Simulation summary

a-HfO₂ with a surface OH coverage of 6.7 per nm², (cyclopentadienyl)tris(dimethylamido)hafnium adsorbed, surface cell area 1.19 nm² by ωB97M-V//r2SCAN+rVV10 (remark: not checked against measurements; includes a rearrangement of the surface; one patch of a glass that a learned potential made) => molecular adsorption energy (negative if bound) -1.88 eV